Within RPBE, a supported Pd_6 cluster on bare TiN(100) (unreacted with the surface) (remark: the same calculation in r2SCAN+rVV10 missed its lab check; a larger cell may hold a lower, longer shape) is found to have an energy of the heaped or upright form less the flat-lying form of -0.27 eV.